{"compound": "YWN3", "space_group": "C2/c", "system": "interstitial Y, in the growth that favours it most", "method": "r²SCAN with HSE06 band edges", "remark": "further charges may be stable", "formation energy for EF in the middle of the band gap [eV]": 0.82}
{"compound": "tetragonal ZnBeSi2N4", "space_group": "No. 82", "system": "Al-on-Si substitution (Al_Si), 2d site at (0, 0.5, 0.75), at the chemical potential limit giving the lowest defect formation energy", "method": "r²SCAN with HSE06 band edges", "remark": "further charges may be stable", "formation energy for EF in the middle of the band gap [eV]": 0.99}
{"compound": "NbRu", "space_group": "P4/mmm", "system": "(001) surface, ending in Nb over Ru and, on the other side, ending in Ru over Nb", "method": "DFT (r2SCAN)", "average surface energy [J m⁻²]": 2.52, "mean tensile surface stress averaged over in-plane directions [N/m]": 2.6}
{"compound": "Sr2InNbO6", "space_group": "P21/c", "system": "Sr vacancy, in the growth that favours it most", "method": "r²SCAN with HSE06 band edges", "formation energy for EF in the middle of the band gap [eV]": 0.93}